{"formula": "aqueous-phase ligand exchange between [MoO2(OH)2(H2O)] and C9H7NO yielding [MoO2(C9H6NO)(OH)(H2O)] + H2O", "case": "ligand, in any protonation state: 8-hydroxyquinolinate", "xc": "ωB97M-V/C-PCM//B3LYP-D4 with no outer waters", "remark": "not checked against measurements, and ωB97M-V/SMD's mean absolute error on binding constants is 8.1 log units", "log10 equilibrium constant (25 °C)": 7.3}
{"formula": "acetylacetone (enol) adsorbed on fluorinated bixbyite In2O3(111), with 3.4 bridging F per nm²", "case": "adsorbed as the whole molecule, 0.56 per square nanometre", "xc": "HSE06-D3//r2SCAN+rVV10", "remark": "not checked against measurements; at best metastable, as a reacted form is lower in r2SCAN+rVV10; a bond of the surface opens", "adsorption energy E_ads (negative = exothermic) [eV]": -1.73}
{"formula": "a-SiO2 slab with 4.1 surface OH per nm²", "case": "reaction [C5H9O2]* + Ru(tmm)(CO)3 → [C5H9O2]Ru(tmm)(CO)2* + CO (Ru(tmm)(CO)3 = tricarbonyl(trimethylenemethane)ruthenium) at a full inhibitor layer of pivalic acid (bound by tBuCOOH + OH* → C5H9O2* + H2O; 2.8 per nm²), less one molecule per cell,, in-plane cell area 1.45 nm²", "xc": "r2SCAN+rVV10", "remark": "an unconfirmed saddle; one patch of a glass that a learned potential made; the slab has a lower form", "r‡(Ru–O) for the reacting atoms [angstrom]": 2.80, "r‡(Ru–C) for the reacting atoms [angstrom]": 2.92}
{"formula": "GaN", "case": "Si_Ga center, defects of charge +1 at 1×10²⁰ cm⁻³, 300 K, single-mode relaxation time approximation, no scattering by free electrons or holes", "xc": "r2SCAN + T-matrix and Boltzmann transport", "remark": "this method missed its lab check on dopants that give free carriers; the defect's scattering is probably a little low", "frequency up to which the spectral thermal conductivity integrates to 50% of κ_lat [THz]": 2.4, "cutoff phonon mean free path for 50% accumulation of κ_lat [nm]": 740}
{"formula": "low-density a-InGaZnO4 (ρ = 4.75 g/cm³)", "case": "Ga atom (neighbours O at 1.81, 1.82, 1.85 and 1.91 Å; nearest metal Ga at 3.10 Å), non-defective cell, melt-quench realization 6", "xc": "r2SCAN ΔSCF", "remark": "not checked against measurements; a learned potential made the glass", "XPS chemical shift ΔEb of the Ga 2p level relative to its mean in the defect-free film [eV]": -0.45}
{"formula": "gas-phase reaction Al(N(CH3)2)2(EtCp) → AlH(N(CH3)2)(EtCp) + CH3NCH2", "xc": "transition-state theory on ωB97M-V//PBE0-D3(BJ) with Lindemann falloff", "remark": "this method missed its lab check on main-group rates", "log10(k_uni/s⁻¹) at 300 °C, 100 Pa N2 buffer gas": -3.4}
{"formula": "[Co(O2)(H2O)5]⁺ cation in water", "case": "octahedral, quintet, ligand bound by 1 O; ligand, in any protonation state: peroxide", "xc": "B3LYP-D4/C-PCM with no outer waters", "remark": "a ligand is largely a radical, so the oxidation state is only formal", "highest vibrational wavenumber in the harmonic approximation [cm^-1]": 3828}
{"formula": "H-covered NiAl(110) at a coverage of 8.7 H atoms/nm², starting from the clean surface", "case": "removal of one surface atom as Ni(g), 0.92 nm² slab cell", "xc": "rev-vdW-DF2//r2SCAN+rVV10", "remark": "not checked against measurements; an upper bound", "lowest removal energy found among the sites, with any ligands supplied by the surface [eV]": 5.49}